{"compound": "aminated (001) face of monoclinic-phase HfO2 carrying 3.8 bridge-bonded NH2 and 3.8 bridge-bonded OH per square nanometer, after adsorbing 5.7 molecules of HF per square nanometer", "system": "lateral cell area of 1.05 nm²", "method": "r2SCAN+rVV10", "remark": "a rebuilt layer, which a real surface needn't reach; from a provisional projection; the starting surface has a lower form", "average N-Hf back-bond ICOHP before surface modification (bonds that stay intact, surface N that receives 1 added H) [eV]": -4.44, "back-bond strength as mean ICOHP after modification, intact N–Hf bonds of surface N bonded to 1 added H [eV]": -3.02}
{"compound": "elementary step BHN(C(CH3)(NCH3))(CH3)* → BN(C(CH3)(NCH3))(CH3)* + H* on the (10-15) surface of ruthenium", "method": "harmonic transition-state theory on r2SCAN+rVV10//rev-vdW-DF2", "remark": "the same calculation in rev-vdW-DF2 missed its lab check on barriers", "log10(k_rev/s⁻¹) at 300 °C, per site at unit coverages": 7.7}
{"compound": "centrosymmetric orthorhombic (Pbcn) Hf0.5Zr0.5O2 with Al dopants on 6.25% and Ta dopants on 6.25% of the metal sites", "system": "stress-free, Hf14Zr14Al2Ta2O64 SQS supercell, one configuration", "method": "r2SCAN+rVV10", "ECN(Ta)": 5.8, "mean bond length around Ta [Å]": 1.982, "ECN(O)": 2.9, "mean bond length around O [Å]": 2.066}
{"compound": "the gas-phase ion-pair formation e⁻ + LaCl3(NHMe2) → LaCl2(NHMe2)⁺ + Cl⁻ + e⁻", "method": "PBE0-D3(BJ)//ωB97X-D3(BJ)", "remark": "not checked against measurements", "thermodynamic threshold (T = 0 K) [eV]": 7.07}
{"compound": "bare Mo(110) slab", "system": "reaction Mo(C6H6)2 → C12H11Mo* + H* (by C-H scission), in-plane cell area 1.12 nm², pressure of the gas 10 Pa", "method": "transition-state theory on rev-vdW-DF2//r2SCAN+rVV10", "remark": "this method missed its lab check on sticking probabilities; crowded by its periodic images", "log10 of the back-reaction rate constant in s⁻¹ at 250 °C": 3.7}
{"compound": "bare W(110) slab", "system": "MoOF4 adsorbed on a full inhibitor layer of bis(dimethylamino)dimethylsilane (bound by SiMe2(NMe2)2 → SiC4H12N* + C2H6N*; 1.3 per nm²), less one molecule per cell,, in-plane cell area 1.48 nm², pressure of the gas 10 Pa", "method": "transition-state theory on rev-vdW-DF2//r2SCAN+rVV10", "remark": "not checked against measurements; with estimated vibrations", "lg θeq for molecular adsorption at 400 °C, with no reactions considered": 0.0}
{"compound": "an isolated pair of neutral Ar and Kr atoms", "system": "lowest electronic state found, spin-unrestricted", "method": "scalar-relativistic LDA", "remark": "unlike r2SCAN's", "difference between the numbers of majority- and minority-spin electrons at 1.1 Å": 0.00}
{"compound": "OH⁻-mediated Si–N bond breaking in the Si(NH2)2(OH)-NHSiH3 cluster model of silicon nitride in water", "system": "1 further explicit water, etchant at 1 mol/L, associative path", "method": "PBE0-D3(BJ)/SMD//B3LYP-D4", "remark": "this method missed its lab check; with so few waters the separated reactants lie too high, so the etchant seems too reactive", "Gibbs free energy of the reactant complex relative to the separated reactants at 25 °C [kJ mol⁻¹]": -11.1, "free energy of the Si–O bond-forming transition state TS1 relative to the isolated reactants at 25 °C [kJ mol⁻¹]": 45.6, "G(adduct intermediate) − G(separated reactants) at 25 °C [kJ mol⁻¹]": 16.1, "relative Gibbs energy of TS2 at 25 °C (Si-N cleavage and 2 H transfers, separated reactants set to zero) [kJ mol⁻¹]": 40.1, "Gibbs free energy of the product complex relative to the separated reactants at 25 °C [kJ mol⁻¹]": -31.3}
{"compound": "carbon dangling bond (three silicon neighbors) with added hydrogen near the interface between SiO2 and the (11-20) face of 4H-SiC", "system": "site 0.9 Å into 4H-SiC from slab interface 1", "method": "r²SCAN", "remark": "one site in one model; a lower structure may be missing; the same calculation in HSE06 missed its lab check", "binding energy (positive if bound) relative to interstitial H 6.8 Å into the 4H-SiC (Fermi level at the VBM of 4H-SiC) [eV]": 3.11, "binding energy (positive if bound) relative to interstitial H 6.8 Å into the 4H-SiC (Fermi level at mid-gap of 4H-SiC) [eV]": 4.41, "binding energy (positive if bound) relative to interstitial H 6.8 Å into the 4H-SiC (Fermi level at the CBM of 4H-SiC) [eV]": 2.19}
{"compound": "amorphous mixed oxide of indium, gallium and zinc in the atomic proportions 5:1:6", "system": "O atom (bonded to 1 In and 3 Zn; 3.29 Å from the defect) at interstitial H (charge -1; as a hydroxyl; nearest metals Zn at 2.4 Å, In at 2.6 Å, In at 2.8 Å, In at 2.9 Å and In at 3.1 Å)", "method": "r²SCAN", "remark": "not checked against measurements; a learned potential made the glass; metals trap two of the electrons, and in HSE06 such forms are almost never as stable as charge +1; includes a lasting rearrangement of the glass; without the cell's charged background, about 0.2 eV higher per unit of positive charge; with the core hole its sign may differ", "initial-state contribution to the O 1s binding energy shift from the average over O atoms in the defect-free film [eV]": 0.38, "O 1s binding energy shift in the initial-state approximation, relative to the same atom without the defect [eV]": 0.41}
{"compound": "Ge(100)-2×1:H, with a single H on every dimer atom", "system": "reaction Ge-H* + Ge2H6 → Ge-GeH3* + GeH4, lateral cell area: 1.28 nm²", "method": "rev-vdW-DF2//r2SCAN+rVV10", "remark": "r2SCAN+rVV10 missed its lab check on barriers; a lower path may exist", "reaction barrier from the adsorbed state [eV]": 1.90, "ΔETS (vs. separated reactants) [eV]": 1.56}
{"compound": "amorphous In-Ga-Zn oxide (In:Ga:Zn = 2:2:1)", "system": "O atom (bonded to 2 Ga and 1 Zn at 1.86 to 2.02 Å), defect-free, quenched sample 5", "method": "r2SCAN with semicore states", "remark": "such values missed their lab check; a learned potential made the glass", "¹⁷O quadrupole coupling constant (C_Q) [MHz]": 3.53}
{"compound": "amorphous Ga-Zn mixed oxide with a molar Ga-to-Zn ratio of 5:1", "system": "Ga atom (bonded to 5 O and 1 H; to 4 O without the defect; 1.81 Å from the defect) at interstitial H (charge -1; as H on metal; nearest metals Ga at 1.5 Å, Ga at 1.8 Å, Ga at 3.0 Å, Ga at 3.1 Å and Ga at 3.2 Å)", "method": "LAK on r2SCAN geometries", "remark": "such values missed their lab check; a learned potential made the glass; usually not the lowest form at this charge", "quadrupole interaction constant C_Q of the ⁷¹Ga nucleus [MHz]": -10.8}
{"compound": "Al(111) (clean surface)", "system": "surface Al atom (bonded to 6 Al, and to F of the adsorbate; 0.4 Å above the adsorbate-free surface's top heavy atom; one of 2 alike) beside the adsorbed product of the step MoF6 → MoF5* + F*, adsorbed at a surface density of 0.91 × 10¹⁴ per cm²", "method": "PBEsol ΔSCF on r2SCAN+rVV10 geometries", "remark": "its lab check passed, but had no case like this; the product may have lower forms", "Al 2p3/2 core-level binding energy (CLBE, Fermi-level reference, aligned to one measured peak) [eV]": 73.27, "ΔBE(Al 2p3/2) vs. the substrate peak [eV]": 0.63}
{"compound": "rutile SnO2", "space_group": "No. 136", "system": "substitutional Al on the Sn site (Al_Sn), charge 0, spin 1/2, about C2v symmetry, nucleus: Sn with 6 O at 2.03 to 2.21 Å, 2.21 Å from the atom with the most spin, mean of 2 alike", "method": "PBEsol on HSE06 geometries", "integrated spin magnetization in the atom's Voronoi volume [electrons]": -0.005}
{"compound": "gas-phase dissociative electron attachment e⁻ + HiPr-amd → (CH3)2CHNHC(CH3)NC(CH3)2 + H⁻", "system": "parent molecule: N,N'-diisopropylacetamidine", "method": "PBE0-D3(BJ)//ωB97X-D3(BJ)", "remark": "not checked against measurements", "thermodynamic threshold (T = 0 K) [eV]": 2.90}